Simulation summary

aqueous [Cu(SO4)(OH)(H2O)3]⁻, square pyramidal, doublet, ligand bound by 1 sulfuryl O; ligand, in any protonation state: sulfate by B3LYP-D4/C-PCM with no outer waters → bond length from Cu to the ligand's sulfuryl O 2.016 Å, Cu–OH bond length 1.888 Å, shortest Cu–OH2 bond length 2.029 Å, maximum Cu–O distance to coordinated water 2.377 Å